{"compound": "In-Zn-O in the amorphous phase (In:Zn at. ratio 2:1)", "system": "In atom (with a share of the trapped electrons; neighbours O at 2.05, 2.17, 2.19 and 2.40 Å; nearest metal In at 2.94 Å; 1.55 Å from the defect) at an O vacancy (charge 0; the missing O was bonded to 2 In and 1 Zn; nearest metals In at 1.5 Å, In at 1.9 Å, Zn at 2.1 Å, Zn at 3.6 Å and In at 3.6 Å)", "method": "HSE06 ΔSCF on r2SCAN geometries", "remark": "not checked against measurements; a learned potential made the glass; includes a lasting rearrangement of the glass", "core-electron binding energy shift ΔCEBE of In 3d from the In mean in the defect-free film [eV]": -0.30}